According to r2SCAN, the (100) surface plane of ruthenium tetraboride (space group Pmmn) has an E_vac − EF of 5.04 eV.

According to r2SCAN, the (31-1) surface of La2Rh2Sn (space group C2/c) has an E_vac − EF of 3.26 eV.

According to r2SCAN, the (110) surface plane of MgPt (space group P2_13) has an E_vac − EF of 3.50 eV.

At the r2SCAN level, the (20-23) surface plane of hexagonal Mg2Ni (space group P6_222) (no spin) shows an E_vac − EF of 3.74 eV.

According to r2SCAN, the (10-1) surface plane of MnFeGe2 (space group P2_1) has an E_vac − EF of 4.66 eV.

According to r2SCAN, the (11-20) surface plane of Ti2Sn (space group P6_3/mmc) has an E_vac − EF of 4.29 eV.

According to r2SCAN, the (110) surface plane of Ru2MnAl (space group Fm-3m) has an E_vac − EF of 4.60 eV.

According to r2SCAN, the (11-3) surface plane of Nd2PdAu2 (space group C2/m) has an E_vac − EF of 3.35 eV.

According to r2SCAN, the (11-21) surface plane of Ni5In (space group P6/mmm) has an E_vac − EF of 4.60 eV.

According to r2SCAN, the (221) surface plane of FeIr3 (space group Pm-3m) has an E_vac − EF of 4.99 eV.

At the r2SCAN level, the (20-1) surface plane of SrAg3Sb2 (space group C2/m) shows an E_vac − EF of 3.89 eV.

At the PBEsol level, the (001) surface plane of Ti2Re (space group I4/mmm) shows an E_vac − EF of 3.56 eV.

At the r2SCAN+rVV10 level, the (001) surface plane of Sc2SiSe (space group I4_1/amd) shows an E_vac − EF of 4.20 eV.

At the r2SCAN level, the (010) surface plane of Sc6Co2Ge (space group Immm) (no spin) shows an E_vac − EF of 2.72 eV.

At the r2SCAN level, the (02-21) surface plane of AgAu (space group R-3m) shows an E_vac − EF of 4.64 eV.

At the r2SCAN level, the (11-3) surface plane of Mn2Fe3 (space group C2/c) shows an E_vac − EF of 4.01 eV.